Cr–Nb pair (neutral atoms, isolated), zero of energy at infinitely separated atoms, lowest electronic state obtained by scalar-relativistic r2SCAN (remark: not checked against measurements) => interaction energy at a separation of 2 Å -1.629 eV
gaseous SiMe3(CH2Ph), name: (benzyl)trimethylsilane by binary-encounter-Bethe (BEB) theory on Hartree-Fock orbitals with an ωB97M-V threshold (remark: not checked against measurements) => total ionization cross section at an incident electron energy of 10 eV 0.535 Å², total ionization cross section at an incident electron energy of 12 eV 1.42 Å², total ionization cross section at an incident electron energy of 15 eV 3.72 Å², total ionization cross section at an incident electron energy of 20 eV 9.61 Å², total ionization cross section at an incident electron energy of 30 eV 18.3 Å², total ionization cross section at an incident electron energy of 50 eV 25.4 Å²
InGaZnO4 with an amorphous structure, O atom (bonded to 1 In, 1 Ga and 1 Zn; 2.77 Å from the defect) at interstitial H (charge -1; as H on metal; nearest metals In at 1.8 Å, Zn at 2.0 Å, Ga at 2.9 Å, Ga at 3.0 Å and Ga at 3.2 Å) by LAK on r2SCAN geometries (remark: such values missed their lab check; a learned potential made the glass; usually not the lowest form at this charge; includes a lasting rearrangement of the glass) => oxygen-17 quadrupolar coupling C_Q 4.63 MHz
layered hexagonal (held flat) Al0.67Sc0.33N with Ga on 8.33% of the cation sites, stress-free, one quasi-random Al28Sc16Ga4N48 cell by PBEsol => unit-cell dimension a 3.437 Å, lattice constant c 4.299 Å
hydrogen at an interstitial site near the junction of monoclinic-phase HfO2(001) and amorphous SiO2, 5.6 Å beyond interface 2 into m-HfO2, bonded neighbors 1 O at defect charge +1 and 3 Hf at defect charge -1 by HSE06 (remark: one site in one model; a metastable level; the H stays a proton, with its electrons on the stack's own atoms; this method missed its lab check) => thermodynamic transition level ε(+1/0) referenced to the valence band maximum of monoclinic HfO2 5.37 eV, (+1/0) defect level below EC of monoclinic HfO2 0.31 eV, (+1/0) charge transition level above the a-SiO2 VBM 5.97 eV, (+1/0) charge transition level below the CBM of amorphous SiO2 1.51 eV
the reaction Rh(C2H4)2(acac)(g) + 8 H2O(g) → Rh(s) + 2 C2H4(g) + 5 CO2(g) + 23/2 H2(g), acac: acetylacetonate by RPBE//rev-vdW-DF2 (remark: this method missed its lab check, putting depositions too far uphill) => reaction energy (electronic) 3.67 eV, Gibbs free energy change at 200 °C for gaseous reactants and products each at 1 bar -3.85 eV, Gibbs free energy change at 300 °C for gaseous reactants and products each at 1 bar -4.96 eV, Gibbs free energy change at 400 °C for gaseous reactants and products each at 1 bar -6.10 eV
the gas-phase dissociative electron attachment e⁻ + Nb(NH2)3 → Nb(NH2)2⁻ + NH2 by CCSD(T)//ωB97X-D3(BJ) (remark: not checked against measurements; spin-contaminated) => thermodynamic energy threshold E_thr at 0 K 3.39 eV
SiF3I(ads) → SiF2I(ads) + F(ads) on Si-terminated NbSi2(10-12) by optB88-vdW//rev-vdW-DF2 (remark: not checked against measurements) => reaction energy with each species adsorbed separately -0.66 eV
gaseous TiCp(OMe), name: (cyclopentadienyl)(methoxo)titanium by PBE0-D3(BJ)//ωB97X-D3(BJ) (remark: the singlet is spin-contaminated, so the true gap is probably about twice this) => relative electronic energy of the singlet (triplet = 0) 0.32 eV
Pca2₁ HfO2, (111) orientation, -1% biaxial strain, uniform P reversal, polar ↔ spacer layer exchange by r2SCAN (remark: not checked against measurements; another path to the same state is lower) => activation barrier for ferroelectric switching 71.9 meV per formula unit
gaseous C6H5F, name: fluorobenzene by ωB97M-V without VV10//ωB97X-D3(BJ) => dipole moment μ 1.54 D, α_iso (static, electronic) 10.2 Å³
hydroxylated α-cristobalite SiO2(101) with 4.9 single silanols per nm², reaction O-Ru(EtCp)* + H2O → O-Ru(OH)* + EtCpH (co-reactant's ligand exchange; following O-H* + Ru(EtCp)(dmpd) → O-Ru(EtCp)* + Hdmpd; the grafted Ru is bonded to one O and one OH of the surface; dmpd = 2,4-dimethylpentadienyl), 1.63 nm² slab cell by ωB97M-V//r2SCAN+rVV10 with a CCSD(T) cluster correction (remark: r2SCAN+rVV10 missed its lab check on barriers; a lower path may exist; a spin crossing wasn't calculated) => ΔE‡ (from the adsorbed state) 1.48 eV, transition-state energy relative to the separated reactants 0.64 eV, backward barrier from an intermediate 0.46 eV
two-dimensional CuInP2S6 monolayer of the CuInP2S6 type, +1% biaxial strain, nonpolar reference structure in the polar cell by LDA (remark: not checked against measurements) => relative energy with respect to the polar structure 240.51 meV per 10-atom cell
gas-phase reaction Ta(nBu)Cl4 → TaHCl4 + C4H8, C4H8: 1-butene by ωB97M(2)//PBE0-D3(BJ) (remark: not checked against measurements) => ΔrH(298 K) 120.5 kJ mol⁻¹
amorphous In-Ga-Zn oxide (In:Ga:Zn = 1:3:2), O atom (neighbours Ga at 1.85 Å (which has 4 O), Ga at 1.90 Å (4 O), Zn at 2.19 Å (5 O), Ga at 2.26 Å (5 O); 3.11 Å from the defect) at an O vacancy holding one H (charge -1; as H on metal; the missing O was bonded to 1 Ga and 3 Zn; nearest metals Ga at 1.6 Å, Zn at 1.6 Å, Ga at 2.0 Å, Ga at 3.2 Å and Ga at 3.3 Å) by r2SCAN (remark: not checked against measurements; a learned potential made the glass; it may ionize in a larger cell; metals trap two of the electrons, and in HSE06 such forms are almost never as stable as charge +1; without the cell's charged background, about 0.2 eV higher per unit of positive charge; with the core hole its sign may differ) => initial-state O 1s binding energy relative to the average for oxygen in the defect-free film 0.02 eV, initial-state contribution to the O 1s binding energy shift, referenced to the same atom with no defect present -0.52 eV
β-Si3N4(0001) with Si-H and NH surface densities of 6.0 and 6.0 nm⁻², reaction aniline → NHPh* + H* (by N-H scission, opening one of the surface's Si-N bonds), in-plane cell area 1.50 nm², pressure of the gas 10 Pa by transition-state theory on optB88-vdW//r2SCAN+rVV10 (remark: r2SCAN+rVV10 missed its lab check on sticking probabilities; the product can fall back, so it assumes a further step that takes 1 s; with estimated vibrations) => log10(r_net / s⁻¹) per site at 150 °C, competing reactions neglected -26.0, log10(r_net / s⁻¹) per site at 250 °C, competing reactions neglected -23.7, log10(r_net / s⁻¹) per site at 350 °C, competing reactions neglected -22.1, log10(r_net / s⁻¹) per site at 450 °C, competing reactions neglected -20.9
Mo/TiN/Mo via interface, bcc Mo(110) on both sides, with 15 atomic planes of N-terminated rock-salt TiN(111), bottom-up, matched 10:9:10 in-plane cells, ≤ 0.9% lattice strain, aligned close-packed directions by r2SCAN (remark: an idealized interface) => interlayer distance from the TiN to the overlying Mo 1.24 Å, closest N-Mo approach between the TiN and the upper Mo 2.08 Å, closest Ti-Mo approach between the TiN and the upper Mo 2.91 Å
reaction 3 Ni(iPr-dad)2(g) + 1/2 [AlCl3]2(g) → Ni3Al(s) + 6 CH3CCH(g) + 9 C2H2(g) + 12 HCN(g) + 39/2 H2(g) + 3 HCl(g), iPr-dad: 1,4-diisopropyl-1,4-diazabutadiene by ωB97M-V with measured sublimation enthalpies and rev-vdW-DF2's formation energy of the solid (remark: this method missed its lab check) => enthalpy of reaction at 298 K 52.85 eV
bare (111) face of copper, reaction CH3O3S* + H2 → MeSO3H + H* at a full inhibitor layer of methanesulfonic acid (bound by MeSO3H → CH3SO3* + ½ H2; 5.4 per nm²), in-plane cell area 1.48 nm², pressure of the gas 10 Pa by transition-state theory on optB88-vdW//r2SCAN+rVV10 (remark: r2SCAN+rVV10 missed its lab check on layers' densities and losses) => Arrhenius activation energy referenced to the adsorbed state at 250 °C 0.47 eV, base-10 logarithm of the unimolecular rate constant from the adsorbed state in s⁻¹ at 250 °C 7.9, decadic logarithm of the reverse reaction rate constant, k in s⁻¹, at 250 °C 4.6, kB T² d ln k_des/dT for the gaseous product at 250 °C 0.93 eV, log10(k_des/s⁻¹) of the gaseous product at 250 °C 9.8, base-10 logarithm of the reactive sticking coefficient, 250 °C -9.8
iPrOH adsorbed on bare W(110), 0.88 intact molecules per nm² by rev-vdW-DF2 (remark: the same calculation in r2SCAN+rVV10 missed its lab check) => electronic adsorption energy ΔE_ads, exothermic negative -1.04 eV
the aqueous oxidation of the Si-H bond of Si(AsH2)(SiH3)(OH)-H (a cluster model of silicon with arsenic) by HO2⁻, 3 further explicit waters, etchant at 1 mol/L, multistep oxidation by r2SCAN-D4/SMD//B3LYP-D4 (remark: this method missed its lab check) => free energy of the pre-reaction complex with respect to the isolated reactants at 25 °C -17.8 kJ mol⁻¹, Gibbs free energy change at 25 °C from the separated reactants to transition state 1 (Si-O bond-forming step) 15.6 kJ mol⁻¹, Gibbs energy of the addition intermediate at 25 °C measured from the isolated reactants -12.6 kJ mol⁻¹, relative free energy ΔG of transition state 2 (H–O formation with rupture of Si–H and O–O) at 25 °C with the separated reactants taken as zero 13.4 kJ mol⁻¹, relative free energy of the product complex (PC) at 25 °C, with the sum of the isolated reactants set to zero -452.8 kJ mol⁻¹
H–Mo pair (neutral atoms, isolated), zero of energy at infinitely separated atoms, lowest electronic state obtained by scalar-relativistic r2SCAN (remark: not checked against measurements) => interaction energy at a separation of 1.2 Å 0.939 eV, interaction energy at a separation of 1.3 Å -0.572 eV, interaction energy at a separation of 1.4 Å -1.508 eV
hydroxylated monoclinic ZrO2(-111) surface (4.5 bridging OH/nm²), surface Zr atom (bonded to 7 O, and to O of the adsorbate; 1.2 Å below the adsorbate-free surface's top heavy atom) beside the adsorbed product of the step OH* + MeSO3H → O3SMe* + H2O, areal coverage of 0.75 per square nanometer by HSE06 ΔSCF on r2SCAN+rVV10 geometries (remark: its lab check passed, but had no case like this; the product may have lower forms; less sure for a transition metal in a compound) => Zr 3d5/2 binding energy shift relative to the substrate peak 0.48 eV
Sn(NMe2)4 adsorbed on bare rutile SnO2(110), 0.78 intact molecules per nm² by RPBE-D3//r2SCAN+rVV10 (remark: not checked against measurements; depends on the slab's thickness) => electronic adsorption energy ΔE_ads, exothermic negative -2.37 eV